Calculated properties

At the GGA-PBEsol level, the monoclinic Ca3Sc2HfAs6 (010) surface (space group No. 12) (11.8 Å film) shows an ionization potential of 4.10 eV.

At the r²SCAN level, a neutral Mo-on-Se antisite (site 3 of 4) in a sheet of WMo3Se4Te4 (72-atom cell) (remark: doubtful) shows an ionization potential of 4.85 eV.

According to LDA, an ultrathin sheet of monoclinic ordered ZrSnS3.5Se0.5 (space group No. 6) (2 layers) (remark: doubtful) has an ionization potential of 6.57 eV.

According to r2SCAN+rVV10, an ultrathin sheet of alpha-ZrNCl (space group No. 59) (3 layers) has an ionization potential of 6.75 eV.

According to LDA, a sheet of Au2BrI (space group P42cm) (2 layers) (remark: doubtful) has an ionization potential of 4.54 eV.

According to GGA-PBEsol, the neutral point defect V(F) in a sheet of YFBr2 (36-atom cell) has an ionization potential of 4.00 eV.

According to HSE06, the (11-20) surface of LaCu2InO4 (space group P-3m1) (7.2 Å film) has an ionization potential of 4.85 eV.

According to r2SCAN+rVV10, an ultrathin sheet of monoclinic ordered MoSe0.5Te1.5 (space group No. 8) (3 layers) (remark: doubtful) has an ionization potential of 5.33 eV.